Computed values

Q: What does MACE-MPA-0 (machine-learned potential) give for RuCo₂Ni₂Si₁₀ (R3m, no. 160) (-1.2% biaxial strain in the (0001) plane)?
A: The ΔE vs. the undeformed cell is 2.935 meV/atom and the average in-plane stress (σxx + σyy)/2 (tensile > 0) is -2.891 GPa.

Task: estimate the GFN1-xTB (tight binding) result for In7P5As2 (I-4m2) (+3% biaxial strain in the (100) plane).
Answer: ΔE vs. the undeformed cell 15.14 meV/atom and average in-plane stress (σxx + σyy)/2 (tensile > 0) 2.998 GPa

Task: estimate the MACE-MPA-0 (machine-learned potential) result for Cs2Rb2KCuSb2 (R-3m) (-1% biaxial strain in the (10-10) plane).
Answer: ΔE vs. the undeformed cell 0.658 meV/atom and average in-plane stress (σxx + σyy)/2 (tensile > 0) -0.251 GPa

Task: estimate the SevenNet-0 (machine-learned potential) result for Nb2Co3Cu (R-3m) (+2% biaxial strain in the (10-10) plane).
Answer: ΔE vs. the undeformed cell 8.326 meV/atom and average in-plane stress (σxx + σyy)/2 (tensile > 0) 4.975 GPa